- In2AgCuTe4 (Pm, No. 6), superlattice, 2/2 stacking: optB88-vdW volume 34.2 Å³/atom